Computed values

With phonons alone in r2SCAN, at 300 K, we obtain for Sc$_{4}$GeS$_{3}$ [P4/mmm, No. 123] a mean free path of electrons at 300 K in r2SCAN of 4.3 nm.
With phonons alone in r2SCAN, at 300 K, we obtain for HfGeTe [P4/nmm, No. 129] a mean free path of electrons at 300 K in r2SCAN of 17.9 nm.
With phonons alone in r2SCAN, at 300 K, we obtain for Ni3PdSi4 [Pm] a mean free path of electrons at 300 K in r2SCAN of 11.5 nm.
With phonons alone in r2SCAN, at 300 K, we obtain for NiPd$_{2}$GaTe$_{2}$ [P6$_{3}$/mmc, No. 194] a mean free path of electrons at 300 K in r2SCAN of 5.1 nm.
With phonons alone in r2SCAN, at 300 K, we obtain for SmPd5Ag2 [I4/mmm, No. 139] a mean free path of electrons at 300 K in r2SCAN of 27.0 nm.
Calculations on Ti$_{4}$GeB$_{4}$N [R3m, No. 160] with phonons alone in r2SCAN, at 300 K yield a mean free path of electrons at 300 K in r2SCAN of 7.8 nm.
Calculations on PrNi$_{2}$AlSi$_{2}$ [Cmmm, No. 65] with phonons alone in r2SCAN, at 300 K yield a mean free path of electrons at 300 K in r2SCAN of 10.1 nm.
With phonons alone in r2SCAN, at 300 K, we obtain for Zr2CO [C2/c] a mean free path of electrons at 300 K in r2SCAN of 6.0 nm.
Calculations on Cu$_{2}$PdTe$_{3}$ [P6$_{3}$/mmc, No. 194] with phonons alone in r2SCAN, at 300 K yield a mean free path of electrons at 300 K in r2SCAN of 3.6 nm.
With phonons alone in r2SCAN, at 300 K, we obtain for SmNiB$_{3}$C [I$\bar{4}$2m, No. 121] a mean free path of electrons at 300 K in r2SCAN of 5.0 nm.
With phonons alone in r2SCAN, at 300 K, we obtain for TbCoIn$_{5}$ [P4/mmm, No. 123] a mean free path of electrons at 300 K in r2SCAN of 15.1 nm.
Calculations on MoZnAl$_{2}$ [I4/mmm, No. 139] with phonons alone in r2SCAN, at 300 K yield a mean free path of electrons at 300 K in r2SCAN of 52.1 nm.
With phonons alone in r2SCAN, at 300 K, we obtain for KWMo2Te3 [P2_1/m, No. 11] a mean free path of electrons at 300 K in r2SCAN of 3.4 nm.
Calculations on CuPt9CsSiAs2 [Amm2] with phonons alone in r2SCAN, at 300 K yield a mean free path of electrons at 300 K in r2SCAN of 6.6 nm.
With phonons alone in r2SCAN, at 300 K, we obtain for CsK8Br [I4/mmm] (remark: relaxed again to a volume 8% larger than its try's) a mean free path of electrons at 300 K in r2SCAN of 32.4 nm.
With phonons alone in r2SCAN, at 300 K, we obtain for C14 Laves phase KAu$_{2}$ [P6$_{3}$/mmc, No. 194] a mean free path of electrons at 300 K in r2SCAN of 10.5 nm.
With phonons alone in r2SCAN, at 300 K, we obtain for ScMgAu$_{2}$ [Fm$\bar{3}$m, No. 225] a mean free path of electrons at 300 K in r2SCAN of 7.6 nm.
With phonons alone in r2SCAN, at 300 K, we obtain for Sc$_{4}$ON$_{3}$ [Pm$\bar{3}$m, No. 221] a mean free path of electrons at 300 K in r2SCAN of 15.5 nm.
With phonons alone in r2SCAN, at 300 K, we obtain for Ge$_{4}$Te$_{5}$ [P$\bar{3}$m1, No. 164] a mean free path of electrons at 300 K in r2SCAN of 7.2 nm.
With phonons alone in r2SCAN, at 300 K, we obtain for In$_{3}$GeO$_{6}$ [R$\bar{3}$, No. 148] a mean free path of electrons at 300 K in r2SCAN of 14.8 nm.
With phonons alone in r2SCAN, at 300 K, we obtain for Ti$_{3}$VMoC$_{5}$ [R3m, No. 160] a mean free path of electrons at 300 K in r2SCAN of 3.6 nm.
With phonons alone in r2SCAN, at 300 K, we obtain for NiBeSi [Pnma, No. 62] a mean free path of electrons at 300 K in r2SCAN of 17.8 nm.
With phonons alone in r2SCAN, at 300 K, we obtain for Pr$_{2}$BC$_{2}$ [C2/m, No. 12] a mean free path of electrons at 300 K in r2SCAN of 8.1 nm.
Calculations on V2H [C2/m] with phonons alone in r2SCAN, at 300 K yield a mean free path of electrons at 300 K in r2SCAN of 3.9 nm.